orthorhombic CsPu2Cl7 [Cmmm, No. 65] by HSE => calculated minimum direct band gap 3.48 eV
monoclinic Sr2Pb2Cu3CmO8 [P2/m, No. 10] by r²SCAN => calculated minimum direct band gap 0.51 eV
monoclinic NpSnBr5 [P2_1/m, No. 11] by HSE => calculated minimum direct band gap 2.88 eV
Rb2KGdI6 [C2] by HSE => calculated minimum direct band gap 4.33 eV, calculated band-gap energy (incl. SOC) 3.78 eV
Na4Ca2TiP4 [Cc] by HSE => calculated minimum direct band gap 2.31 eV, calculated band-gap energy (incl. SOC) 2.02 eV
cubic In5GaCl8 [F-43m, No. 216] by HSE => calculated minimum direct band gap 3.75 eV, calculated band-gap energy (incl. SOC) 3.58 eV
cubic Fr2LuAgBr6 [Fm-3m, No. 225] by r2SCAN+rVV10 => calculated minimum direct band gap 4.09 eV, calculated band-gap energy (incl. SOC) 3.47 eV, calculated min. direct gap (incl. SOC) 4.00 eV
tetragonal CuHg2AlSe4 [I-4, No. 82] by HSE => calculated minimum direct band gap 0.88 eV, calculated band-gap energy (incl. SOC) 0.79 eV, calculated min. direct gap (incl. SOC) 0.79 eV
monoclinic Tl3BSe3 [P2_1/m, No. 11] by HSE => calculated minimum direct band gap 1.53 eV, calculated band-gap energy (incl. SOC) 1.10 eV, calculated min. direct gap (incl. SOC) 1.18 eV
rhombohedral SnGeO3 [R-3, No. 148] by GW (G0W0@r2SCAN) => calculated minimum direct band gap 4.68 eV, quasiparticle weight at the valence band maximum 0.80, quasi-particle pole strength at the conduction band bottom 0.82, calculated band-gap energy (incl. SOC) 3.62 eV, calculated min. direct gap (incl. SOC) 4.67 eV
TlAtBr2 [R-3m] by HSE => calculated minimum direct band gap 2.54 eV, calculated band-gap energy (incl. SOC) 1.65 eV, calculated min. direct gap (incl. SOC) 2.49 eV
monoclinic KCoZrS3 [P2_1/m, No. 11] by HSE => calculated minimum direct band gap 1.16 eV
tetragonal RbTl2CuCl5 [I4/mcm, No. 140] by HSE => calculated minimum direct band gap 0.05 eV
trigonal RbAgSeCl6 [P312, No. 149] by HSE => calculated minimum direct band gap 3.26 eV, calculated band-gap energy (incl. SOC) 3.08 eV, calculated min. direct gap (incl. SOC) 3.09 eV
triclinic C30H40CoN6 [P-1, No. 2] by HSE => calculated minimum direct band gap 3.83 eV
cubic NaSrCoH6 [F-43m, No. 216] by r²SCAN => calculated minimum direct band gap 2.51 eV